First-principles data

With DFT-HSE06, we obtain for Ba3Si4P6 (P21/m) a theoretical least direct gap of 1.06 eV. With HSEsol, we obtain for LiNbO3-type magnesium metastannate a net magnetic moment of 0.00 μB per atom. Calculations on orthorhombic Mn3Fe13 (Amm2) with DFT-r2SCAN yield a density of 7.65 g/cm³, an energy above competing phases of 76 meV/atom, a cohesive energy of 4.32 eV/atom and a states at Fermi level of 0.73 per eV per atom. Calculations on antifluorite Li2Te (Fm-3m) with DFT-HSE06 yield a theoretical least direct gap of 3.99 eV and a theoretical band gap with spin-orbit coupling of 2.91 eV. With r2SCAN, Reuss's bound at 300 K, we obtain for Zr3Mn2Ga6 (Pmmn) a Reuss bulk modulus at 300 K by r2SCAN of 100.4 GPa. Calculations on monoclinic AgBTeS (Cc) with DFT-HSE06 yield a theoretical band gap of 1.80 eV. Calculations on ZrS2 (P-3m1) with HSE06+D3 yield a theoretical least direct gap of 2.21 eV, a theoretical band gap with spin-orbit coupling of 1.37 eV, a density of 4.02 g/cm³ and an energy above competing phases of -48 meV/atom. Experimentally, it has a band gap of 1.7 eV and a density of 3.87 g/cm³ (hexagonal). With DFT-r2SCAN, we obtain for tetragonal NaTi2N3 (I4/mmm) a volume of 12.3 Å³ per atom.